- InAlSb2 (indium aluminum antimonide) (space group No. 160): PBE ρ_calc 4.815 g cm⁻³, avg. NN distance r_NN 2.740 Å, lattice constant a 4.544 Å, length of lattice vector c 22.29 Å, Al-site bond length averaged over the 4 nearest neighbours 2.736 Å
- ZrSi2O6 (space group No. 21): PBEsol ρ_calc 2.604 g cm⁻³, avg. NN distance r_NN 1.666 Å, lattice constant a 5.207 Å, b 9.908 Å, length of lattice vector c 6.017 Å, Zr-site bond length averaged over the 4 nearest neighbours 1.938 Å
- InGaSb2 (indium gallium antimonide) (space group No. 156): PBE ρ_calc 5.340 g cm⁻³, avg. NN distance r_NN 2.759 Å, lattice constant a 4.535 Å, length of lattice vector c 14.95 Å, Sb-site bond length averaged over the 4 nearest neighbours 2.787 Å
- Ti-Sn compound TiSn (space group No. 194): PBEsol ρ_calc 5.298 g cm⁻³, avg. NN distance r_NN 2.696 Å, lattice constant a 4.729 Å, length of lattice vector c 5.392 Å, Ti-site bond length averaged over the 4 nearest neighbours 2.713 Å
- Zn7Se2Te5 (space group R3m): PBE ρ_calc 5.345 g cm⁻³, avg. NN distance r_NN 2.592 Å, lattice constant a 4.289 Å, length of lattice vector c 73.35 Å, Zn-site bond length averaged over the 4 nearest neighbours 2.625 Å
- Be2CuH6 (beryllium copper hydride) (space group No. 21): PBEsol ρ_calc 2.097 g cm⁻³, avg. NN distance r_NN 1.467 Å, lattice constant a 4.388 Å, b 6.004 Å, length of lattice vector c 5.269 Å, Cu-site bond length averaged over the 4 nearest neighbours 1.571 Å
- ferroelectric LiNbO3 (space group No. 161): PBEsol ρ_calc 4.667 g cm⁻³, avg. NN distance r_NN 1.916 Å, lattice constant a 5.134 Å, length of lattice vector c 13.82 Å, Li-site bond length averaged over the 6 nearest neighbours 2.145 Å; vs observed: density 4.7 g/cm³ (point group 3m, single crystal), a = 5.148, c = 13.863 Å (hexagonal axes)
- Li2Br3 (lithium bromide) (space group No. 167): PBEsol ρ_calc 3.792 g cm⁻³, avg. NN distance r_NN 2.581 Å, lattice constant a 6.826 Å, length of lattice vector c 16.51 Å, Li-site bond length averaged over the 6 nearest neighbours 2.655 Å
- NbBiO5 (niobium bismuth oxide) (space group No. 9): PBE ρ_calc 6.784 g cm⁻³, avg. NN distance r_NN 1.969 Å, lattice constant a 13.46 Å, b 5.034 Å, length of lattice vector c 5.663 Å, lattice angle β of the conventional cell 103.0 °
- alpha-Al2O3 (space group R-3c): PBEsol ρ_calc 3.955 g cm⁻³, avg. NN distance r_NN 1.861 Å, lattice constant a 4.774 Å, length of lattice vector c 13.02 Å, Al-site bond length averaged over the 6 nearest neighbours 1.918 Å; vs observed: density 3.98 g/cm³ (corundum), a = 4.75, c = 12.97 Å (corundum, hexagonal axes)
- Pd-Co compound PdCo3 (space group No. 225): PBEsol ρ_calc 9.968 g cm⁻³, avg. NN distance r_NN 2.484 Å, lattice constant a 5.736 Å, Co-site bond length averaged over the 8 nearest neighbours 2.484 Å
- Mn-Co compound MnCo2 (space group No. 164): PBEsol ρ_calc 9.583 g cm⁻³, avg. NN distance r_NN 2.401 Å, lattice constant a 2.413 Å, length of lattice vector c 5.937 Å, Mn-site bond length averaged over the 12 nearest neighbours 2.407 Å
- Nb2S5 (niobium sulfide) (space group No. 139): r2SCAN ρ_calc 2.398 g cm⁻³, avg. NN distance r_NN 2.327 Å, lattice constant a 6.479 Å, length of lattice vector c 11.42 Å, S-site bond length averaged over the 2 nearest neighbours 2.345 Å
- AlGa3N4 (aluminum gallium nitride) (space group No. 6): PBEsol ρ_calc 5.446 g cm⁻³, avg. NN distance r_NN 1.918 Å
- TaTiSiGe (space group No. 25): PBEsol ρ_calc 8.861 g cm⁻³, avg. NN distance r_NN 2.595 Å, lattice constant a 3.574 Å, b 3.762 Å, length of lattice vector c 4.593 Å, Ta-site bond length averaged over the 12 nearest neighbours 2.824 Å
- Ta-W-Re compound Ta2W3Re (space group No. 35): PBEsol ρ_calc 18.93 g cm⁻³, avg. NN distance r_NN 2.709 Å, lattice constant a 3.169 Å, b 4.532 Å, length of lattice vector c 13.44 Å, Re-site bond length averaged over the 8 nearest neighbours 2.731 Å